[DFT-HSE06] 4H-SiC, complex formed by Ti replacing Si and Ga replacing Si (Ti(Si)–Ga(Si)), 4H polytype, charge 0, spin 1/2, on the hexagonal site of Si and the quasi-cubic site of Si, about Cs symmetry, nucleus: Si with 4 C at 1.86 to 1.89 Å, 1.86 Å from the atom with the most spin, mean of 2 alike (remark: probably depends on the cell's size): spin density integrated over the atom's Voronoi cell = -0.001 electrons, local s-channel spin population (PAW-sphere projection) = -0.001 electrons, p-orbital spin population in the atom's PAW sphere = -0.003 electrons, d contribution to the site's PAW-sphere spin magnetisation = 0.004 electrons
[r²SCAN on HSE06 geometries] monoclinic HfO2 (space group P21/c), complex formed by Ta replacing Hf and N replacing O (Ta(Hf)–N(O)), charge -1, spin 1/2, on the O site with 4 Hf at a mean 2.20 Å, about C1 symmetry, nucleus: Hf with 7 O at 2.05 to 2.24 Å, 3.44 Å from the atom with the most spin: spin density integrated over the atom's Voronoi cell = 0.012 electrons
[PBEsol on HSE06 geometries] rutile SnO2, complex formed by interstitial H and Zn replacing Sn (H(i)–Zn(Sn)), charge 0, spin 1/2, about C1 symmetry, nucleus: Sn with 6 O at 2.01 to 2.07 Å, 4.72 Å from the atom with the most spin: spin density integrated over the atom's Voronoi cell = -0.001 electrons
[DD-PBE0 on HSE06 geometries] Si, complex formed by interstitial Cr and a substitutional Au dopant (Cr(i)–Au(Si)), charge +1, spin 1, about C3v symmetry, nucleus: Si with 4 Si at 2.35 to 2.36 Å, 8.21 Å from the atom with the most spin, mean of 3 alike (remark: may be spin-contaminated): spin density integrated over the atom's Voronoi cell = -0.028 electrons
[DFT-HSE06] monoclinic Ga2O3, Ta replacing Ga (Ta(Ga)), charge +1, spin 1/2, on the Ga site with 6 O at a mean 2.00 Å, about Cs symmetry, nucleus: Ta with 6 O at 1.97 to 2.14 Å, part of the defect and with the most spin (remark: sensitive to the k-mesh): spin density integrated over the atom's Voronoi cell = 0.724 electrons, local s-channel spin population (PAW-sphere projection) = 0.152 electrons, p-orbital spin population in the atom's PAW sphere = 0.001 electrons, d contribution to the site's PAW-sphere spin magnetisation = 0.713 electrons, f-orbital spin population in the atom's PAW sphere = 0.001 electrons
[r²SCAN on HSE06 geometries] GaN, complex formed by Zn replacing Ga and Zn replacing Ga (Zn(Ga)–Zn(Ga)), charge -1, spin 1/2, about Cs symmetry, nucleus: N with 3 Ga at 1.92 to 1.93 Å and 1 Zn at 2.02 Å, 3.21 Å from the atom with the most spin, mean of 2 alike: spin density integrated over the atom's Voronoi cell = 0.106 electrons
[DFT-HSE06] β-Si3N4, Rh replacing Si (Rh(Si)), charge -1, spin 1, about C1 symmetry, nucleus: Si with 4 N at 1.66 to 1.76 Å, 2.91 Å from the atom with the most spin: spin density integrated over the atom's Voronoi cell = 0.017 electrons, local s-channel spin population (PAW-sphere projection) = 0.001 electrons, p-orbital spin population in the atom's PAW sphere = 0.002 electrons, d contribution to the site's PAW-sphere spin magnetisation = 0.006 electrons
[r²SCAN on HSE06 geometries] α-quartz SiO2 (space group P3221), Re replacing Si (Re(Si)), charge 0, spin 1/2, about C2 symmetry, nucleus: Si with 4 O at 1.60 to 1.63 Å, 3.13 Å from the atom with the most spin, mean of 2 alike: spin density integrated over the atom's Voronoi cell = 0.005 electrons
[DFT-HSE06] A-type La2O3, complex formed by Ge replacing La and Ge replacing La (Ge(La)–Ge(La)), charge -1, spin 1/2, about C1 symmetry, nucleus: La with 7 O at 2.33 to 2.88 Å, 3.81 Å from the atom with the most spin (remark: this charge is never the stable one): spin density integrated over the atom's Voronoi cell = 0.008 electrons, local s-channel spin population (PAW-sphere projection) = 0.001 electrons, p-orbital spin population in the atom's PAW sphere = 0.001 electrons, d contribution to the site's PAW-sphere spin magnetisation = 0.004 electrons, f-orbital spin population in the atom's PAW sphere = 0.001 electrons
[r²SCAN on HSE06 geometries] cubic Y2O3 (space group Ia-3), complex formed by a missing O atom and Si replacing Y (v(O)–Si(Y)), charge +2, spin 1/2, on the Y site with 6 O at a mean 2.28 Å, about C1 symmetry, nucleus: Y with 5 O at 2.19 to 2.41 Å, 4.08 Å from the atom with the most spin: spin density integrated over the atom's Voronoi cell = 0.225 electrons
[DFT-HSE06] HfZrO4 (space group Pc), complex formed by Ti replacing Hf and F replacing O (Ti(Hf)–F(O)), polar orthorhombic phase, Hf and Zr in alternate (001) planes, charge 0, spin 1/2, on the O site with 2 Hf and 1 Zr at a mean 2.11 Å, about C1 symmetry, nucleus: Ti with 6 O at 2.02 to 2.43 Å and 1 F at 2.15 Å, part of the defect and with the most spin: spin density integrated over the atom's Voronoi cell = 0.908 electrons, local s-channel spin population (PAW-sphere projection) = 0.005 electrons, p-orbital spin population in the atom's PAW sphere = 0.006 electrons, d contribution to the site's PAW-sphere spin magnetisation = 0.879 electrons
[DFT-HSE06] Ge, complex formed by interstitial H and a vacancy (H(i)–v(Ge)), at the measured lattice, charge 0, spin 1/2, about Cs symmetry, nucleus: Ge with 3 Ge at 2.46 to 2.55 Å and 1 H at 2.72 Å, 3.57 Å from the atom with the most spin, mean of 2 alike (remark: probably depends on the cell's size; sensitive to the k-mesh): spin density integrated over the atom's Voronoi cell = 0.044 electrons, local s-channel spin population (PAW-sphere projection) = 0.009 electrons, p-orbital spin population in the atom's PAW sphere = 0.017 electrons, d contribution to the site's PAW-sphere spin magnetisation = 0.002 electrons
[r²SCAN on HSE06 geometries] anatase TiO2 (space group I41/amd), Ni replacing Ti (Ni(Ti)), charge -1, spin 1/2, about D2d symmetry, nucleus: Ni with 6 O at 1.85 to 1.99 Å, part of the defect and with the most spin: spin density integrated over the atom's Voronoi cell = 0.880 electrons
[r²SCAN on HSE06 geometries] tetragonal GeO2, Tc replacing Ge (Tc(Ge)), charge +2, spin 1/2, about D2h symmetry, nucleus: Tc with 6 O at 1.88 Å, part of the defect and with the most spin: spin density integrated over the atom's Voronoi cell = 0.825 electrons
[r²SCAN on HSE06 geometries] monoclinic ZrO2 (space group P21/c), vanadium replacing Zr, charge -1, spin 1, about C1 symmetry, nucleus: Zr with 7 O at 2.08 to 2.27 Å, 3.42 Å from the atom with the most spin: spin density integrated over the atom's Voronoi cell = 0.003 electrons
[DFT-HSE06] AlN, Ni replacing Al (Ni(Al)), charge +1, spin 1, about C3v symmetry, nucleus: Ni with 4 N at 1.89 to 1.93 Å, part of the defect and with the most spin (remark: may be spin-contaminated): spin density integrated over the atom's Voronoi cell = 1.649 electrons, local s-channel spin population (PAW-sphere projection) = 0.006 electrons, p-orbital spin population in the atom's PAW sphere = 0.040 electrons, d contribution to the site's PAW-sphere spin magnetisation = 1.533 electrons